According to r2SCAN+rVV10, LiGa₃As₂Te₂ (F-43m, no. 216) has a modulus of rigidity (G) of 26 GPa and a Young's modulus of 66 GPa.